First-principles data

rhombohedral MgLa2FeO6 [R-3] was studied in PBEsol, where its lattice constant a equals 5.464 Å and its lattice constant c equals 13.09 Å.